First-principles data

Task: estimate the r²SCAN result for the (100) RuRh2Pt surface (I-4m2) (9.5 Å thin film).
Answer: E_surf 2.7 J m-2

Q: What does HSE06 give for the (110) CoPt4 surface (I4/m) (12.9 Å thin film) (remark: doubtful: it includes the strain energy of another functional's geometry)?
A: The E_surf is 2.3 J m-2.

Q: What does PBEsol give for the (100) CoNi2Si6 surface (C2/m) (5.7 Å thin film)?
A: The E_surf is 1.8 J m-2.

Task: estimate the HSE06 result for the (110) surface of Hf2ZrO (Pnna) (9.4 Å film) (remark: doubtful: it includes the strain energy of another functional's geometry).
Answer: E_surf 2.2 J m-2